Compound & Case & Method & Remark & Isotropic Ge-73 hyperfine coupling of the atom with the most spin (charge state +1) [MHz] \\
\hline
Ge dangling bond (backed by two O and one Ge) with P in place of the Ge near the interface of GeO2 on Ge(001) (model 2) & d_int = 1.2 Å (in a-GeO2, from interface #1) & DFT-HSE06 & one site in one model; the defect moves or rebonds away from this site; its depth differs with its charge; this method missed its lab check & -196.5 \\
an O vacancy with added 2 F near the interface of SiO2 on Si0.75Ge0.25(001) strained to Si & 0.3 Å into the Si0.75Ge0.25 from interface 1 & DFT-HSE06 & one site in one model; this method missed its lab check & -89.6 \\